First-principles data

Task: estimate the N12 result for Zn₈SeTe₇ [P4̄2m].
Answer: directionally averaged hole effective mass (harmonic mean) 0.201 m_0

Q: What does r2SCAN+D3(BJ) give for Ca₃AlGa₂Si₂NbO₁₄ [C2] (remark: doubtful)?
A: The directionally averaged hole effective mass (harmonic mean) is 3.518 m_0.

Task: estimate the r2SCAN+D3(BJ)-ATM result for Ti₃TeO₅ [P31m].
Answer: directionally averaged hole effective mass (harmonic mean) 2.185 m_0

Task: estimate the DFT (PBEsol) result for MgPb₂SSe₂ [Cmc2₁].
Answer: directionally averaged hole effective mass (harmonic mean) 0.202 m_0, polycrystalline shear modulus in the Voigt-Reuss-Hill approximation 20.94 GPa, VRH Young's modulus 53.96 GPa, Hill-averaged Poisson ratio 0.289 and speed of sound (longitudinal, polycrystalline) 3.269 km/s

Q: What does LDA (VWN) give for Na₂LaYSe₄ [P2/m]?
A: The directionally averaged hole effective mass (harmonic mean) is 0.511 m_0.

Task: estimate the optB88-vdW result for LuAlBr4Cl2 [C2] (remark: doubtful).
Answer: directionally averaged hole effective mass (harmonic mean) 1.631 m_0

Q: What does DFT (PBEsol) give for Pb2HfTiO6 [R3]?
A: The directionally averaged hole effective mass (harmonic mean) is 0.666 m_0, the polycrystalline shear modulus in the Voigt-Reuss-Hill approximation is 24.01 GPa, the VRH Young's modulus is 59.45 GPa, the C11 is 168.8 GPa and the C12 is 68.54 GPa.

Task: estimate the r2SCAN meta-GGA result for RbNaCdO₂ [C2/m] (remark: doubtful).
Answer: directionally averaged hole effective mass (harmonic mean) 2.792 m_0

Task: estimate the r2SCAN+rVV10 result for Zn₄SeS₂Te [Pmm2] (remark: doubtful).
Answer: directionally averaged hole effective mass (harmonic mean) 0.403 m_0

Task: estimate the r2SCAN meta-GGA result for Pb₂MgS₃ [P3̄m1].
Answer: directionally averaged hole effective mass (harmonic mean) 0.254 m_0

Q: What does r2SCAN+D3(BJ)-ATM give for Ac₂Lu₂TeS₅ [Amm2]?
A: The directionally averaged hole effective mass (harmonic mean) is 0.620 m_0 and the AcLuS₃–AcLuTe₃ mixing energy (Cmcm endmembers as reference) is 60.93 meV per atom.

Q: What does DFT (PBEsol) give for CsRbCu₂BrCl₃ [Cm] (remark: doubtful)?
A: The directionally averaged hole effective mass (harmonic mean) is 3.248 m_0.

Q: What does r2SCAN meta-GGA give for Li₂SiSSe₂ [Cmc2₁]?
A: The directionally averaged hole effective mass (harmonic mean) is 0.904 m_0.

Task: estimate the TM result for Rb₂LuGaBrCl₅ [P1].
Answer: directionally averaged hole effective mass (harmonic mean) 0.794 m_0

Task: estimate the DFT (PBEsol) result for KYIn₂I₆ [R3].
Answer: directionally averaged hole effective mass (harmonic mean) 0.769 m_0, polycrystalline shear modulus in the Voigt-Reuss-Hill approximation 2.48 GPa, VRH Young's modulus 6.95 GPa, C11 17.90 GPa, C12 14.74 GPa and C13 9.69 GPa

Q: What does r2SCAN meta-GGA give for Cd₃Zn₂SeTe₄ [I4̄m2]?
A: The directionally averaged hole effective mass (harmonic mean) is 0.226 m_0.

Task: estimate the DFT (PBEsol) result for Sr2Sb2O5 [C2/m] (remark: doubtful).
Answer: directionally averaged hole effective mass (harmonic mean) 0.909 m_0

Q: What does DFT (PBEsol) give for MgTlO₆I [P312] (remark: doubtful)?
A: The directionally averaged hole effective mass (harmonic mean) is 3.586 m_0.

Q: What does DFT (PBEsol) give for KLiMgTe₂ [I4̄m2]?
A: The directionally averaged hole effective mass (harmonic mean) is 0.649 m_0, the polycrystalline shear modulus in the Voigt-Reuss-Hill approximation is 8.05 GPa, the VRH Young's modulus is 21.33 GPa, the C11 is 46.50 GPa and the C12 is 7.12 GPa.

Q: What does SCAN+rVV10 give for MgTl2SiS4 [I-42m]?
A: The directionally averaged hole effective mass (harmonic mean) is 0.677 m_0.

Task: estimate the DFT (PBEsol) result for Sc₃GaAl₂N₆ [P3̄m1].
Answer: directionally averaged hole effective mass (harmonic mean) 0.637 m_0, polycrystalline shear modulus in the Voigt-Reuss-Hill approximation 138.7 GPa, VRH Young's modulus 346.0 GPa, C11 457.6 GPa and C12 132.0 GPa

Task: estimate the TASK result for Ca₂SnTe₃ [Immm].
Answer: directionally averaged hole effective mass (harmonic mean) 0.290 m_0

Q: What does r2SCAN+SOC give for Rb₄Br₂IClF₄ [Amm2] (remark: doubtful)?
A: The directionally averaged hole effective mass (harmonic mean) is 2.460 m_0.

Task: estimate the optB86b-vdW result for As₂STeSe [P2/m] (remark: doubtful).
Answer: directionally averaged hole effective mass (harmonic mean) 0.326 m_0

Q: What does r2SCAN meta-GGA give for BiNbO₄ [I4₁/a]?
A: The directionally averaged hole effective mass (harmonic mean) is 1.263 m_0.

Q: What does r2SCAN meta-GGA give for Sr₂WCO₆ [P1̄] (remark: doubtful)?
A: The directionally averaged hole effective mass (harmonic mean) is 0.332 m_0.

Task: estimate the mBEEF result for Ca₄SbTe₂Cl [I4/mmm].
Answer: directionally averaged hole effective mass (harmonic mean) 0.709 m_0

Q: What does vdW-DF2 give for Ba4PbTe5 [I4/mmm]?
A: The directionally averaged hole effective mass (harmonic mean) is 0.478 m_0.

Task: estimate the r2SCAN meta-GGA result for Hg₂V₂O₇ [C2/m].
Answer: directionally averaged hole effective mass (harmonic mean) 1.621 m_0

Q: What does DFT-LDA give for Ca₃CdO₄ [Pmmm] (remark: doubtful)?
A: The directionally averaged hole effective mass (harmonic mean) is 0.982 m_0.

Q: What does DFT (PBEsol) give for Ag3Al2GaO6 [C2/m] (remark: doubtful)?
A: The directionally averaged hole effective mass (harmonic mean) is 0.881 m_0.

Task: estimate the r2SCAN meta-GGA result for Li₂Ba₂SbBi [P6̄m2].
Answer: directionally averaged hole effective mass (harmonic mean) 0.237 m_0